DFT results

1. PbCdH4 (P4/mmm): PBE DOS near E_F (about ±0.2 eV) 0.116 states/eV per atom
2. D03-ordered triiron aluminide, pressurized to 5 GPa: WC (remark: doubtful: the average over energy may be far from the value at the Fermi level itself, and can even change the other way) DOS near E_F (about ±0.2 eV) 0.930 states/eV per atom, spin polarization P close to the Fermi level -19.08 %